Computed values

InTe in C2/m by AFQMC -> cohesive energy 2.927 eV/atom
CsLiSO4 in F-43m, no. 216 by AFQMC -> cohesive energy 4.404 eV/atom
AsSI in P21/m by AFQMC -> cohesive energy 2.618 eV/atom
InB4PSb4 in I-4 by AFQMC -> cohesive energy 3.887 eV/atom
RbPN2 in Fd-3m by AFQMC -> cohesive energy 4.091 eV/atom
AlGeO3 in P-31m by AFQMC -> cohesive energy 5.689 eV/atom
CsCl in P63/mmc, no. 194 by AFQMC -> cohesive energy 3.313 eV/atom [experiment: CsCl (Pm-3m): cohesive energy = 151.3 kcal/mol]
LiAgB2Se4 in I-4, no. 82 by AFQMC -> cohesive energy 3.804 eV/atom
SiI4 in I-42m, no. 121 by AFQMC -> cohesive energy 2.494 eV/atom [experiment: SiI4 (Pa-3): cohesive energy = 2.18 eV per atom (heats of formation)]
rock-salt TlBr in Fm-3m by AFQMC -> cohesive energy 2.841 eV/atom [experiment: TlBr (CsCl type, Pm-3m): cohesive energy = 111.5 kcal/mol, or 2.418 eV per atom]
B4AsP3 in Cm, no. 8 by AFQMC -> cohesive energy 5.077 eV/atom
InO in I4/mmm, no. 139 by AFQMC -> cohesive energy 4.202 eV/atom
SrS2 in C2/c by AFQMC -> cohesive energy 4.204 eV/atom
CaF2 in Fm-3m, no. 225 by AFQMC -> cohesive energy 5.448 eV/atom [experiment: cohesive energy = 5.35 eV per atom]
ordered Cs0.5Rb0.5AsH in Cm, no. 8 by AFQMC -> cohesive energy 2.396 eV/atom
RbAlS2 in C2/c, no. 15 by AFQMC -> cohesive energy 4.133 eV/atom